Calculated properties

crystal	symmetry	case	theory	E_f [eV atom⁻¹]
Ag12Cd5AlSn5MoTe12Se12	C2, #5	-	r²SCAN+rVV10	-0.27
CuAl2-type FeGe2	-	-	r2SCAN meta-GGA	0.10
K2In2Se3	C2/c, #15	nonmagnetic calculation	r2SCAN meta-GGA	-1.01
BiRuO3(SeO4)	P-3, #147	-	r²SCAN+rVV10	-0.98
NaGaTe2	I-42d, #122	-	r2SCAN meta-GGA	-0.72
ZnV2O6	C2/m, #12	-	r2SCAN meta-GGA	-2.32
LaSbS3	Pnma, #62	-	r2SCAN meta-GGA	-1.39
Be2GeSiAs4	Cc, #9	-	r²SCAN+rVV10	-0.26
CsCuTe	P213, #198	-	r²SCAN+rVV10	-0.66
LiAlSiC2	P21/c, #14	-	r2SCAN meta-GGA	-0.17
Sn2SbTe	R-3m, #166	-	r²SCAN+rVV10	-0.11
MgV6Cu7	C2/m, #12	-	r2SCAN meta-GGA	0.03
CaLaN3	P4/nmm, #129	-	r2SCAN meta-GGA	-0.94
Co2WN3	Cm	-	r2SCAN meta-GGA	-0.09
In2Ga4S9	Cmc21	-	r²SCAN+rVV10	-0.78
La2Ni2Se	Cmmm	-	r2SCAN meta-GGA	-0.88
Ru3BeO	P3m1	-	r2SCAN meta-GGA	-1.13
Li3In3Ga2Nb4O8	P3, #143	-	r2SCAN meta-GGA	-1.96
Sr9Sb2Te6	P-4m2, #115	-	r²SCAN+rVV10	-1.77
La7Tl	Fm-3m, #225	-	r2SCAN meta-GGA	-0.12
Pt3AgSn4	P63/mmc, #194	-	BEEF-vdW	-0.36
Rh3CuGa6	P3m1, #156	-	r2SCAN meta-GGA	-0.49
Li6SbAs	I41/amd, #141	-	r2SCAN meta-GGA	-0.76
ZrSi2-type LuGe2	-	-	r2SCAN meta-GGA	-0.59
W33C46	P321, #150	-	r2SCAN meta-GGA	0.04
ScCoGe	P4/nmm	-	r2SCAN meta-GGA	-0.65
CeTh3O8	R-3m, #166	-	r2SCAN meta-GGA	-4.07
Sr8Ca7CrO16	P-1, #2	-	r2SCAN meta-GGA	-2.93
Cr5Se8	C2/m	-	r2SCAN meta-GGA	-0.76
Cu3Sn2Ta2O12	Pn-3, #201	-	r²SCAN+U	-2.05
CuAlF6	R-3, #148	-	r²SCAN+rVV10	-2.77
CrN2	P63/mmc	-	r2SCAN meta-GGA	-0.33